Simulation summary

At the PET-OMAD-S (machine-learned potential) level, KCdP (#187) shows a formation energy of -0.3 eV/atom.

At the optB88-vdW level, K2AuBr3Cl (Amm2) (remark: doubtful: it includes the strain energy of another functional's geometry) shows a formation energy of -1.4 eV/atom.

At the DFT (LDA) level, LaInSe2 (#11) (remark: doubtful: it includes the strain energy of another functional's geometry) shows a formation energy of -1.4 eV/atom.

According to DFT (r2SCAN), TaRhNi2 (#139) has a formation energy of -0.4 eV/atom.

According to r2SCAN+rVV10, BaCu2O3 (#65) (remark: doubtful: it includes the strain energy of another functional's geometry) has a formation energy of -1.5 eV/atom.

According to hybrid DFT (HSE06), Cs4Zn4AsP3 (#44) has a formation energy of -0.5 eV/atom.

At the revTPSS level, SbGa3P4 (#156) (remark: doubtful: it includes the strain energy of another functional's geometry) shows a formation energy of -0.1 eV/atom.

At the DFT (r2SCAN) level, MgY2ScP (P4/mmm) shows a formation energy of -0.6 eV/atom.

According to DFT (LDA), Zr3IrAu2Zn3 (#189) has a formation energy of -0.5 eV/atom.

According to WC, RbLi2As (#166) has a formation energy of -0.6 eV/atom.

According to BEEF-vdW, SnFe2I6 (#12) (remark: doubtful: it includes the strain energy of another functional's geometry) has a formation energy of -0.4 eV/atom.

At the DFT (PBEsol) level, YInS2 (#194) shows a formation energy of -1.4 eV/atom.

At the rVV10 level, WRe3S6Te2 (#156) shows a formation energy of -0.3 eV/atom.

According to DFT (LDA), RhPdNi2Ge2 (P4mm) has a formation energy of -0.5 eV/atom.

According to r2SCAN-L, SrAuAs (#194) has a formation energy of -1.0 eV/atom.

At the vdW-DF-cx level, V3PtB4 (#47) (remark: doubtful: it includes the strain energy of another functional's geometry) shows a formation energy of -0.7 eV/atom.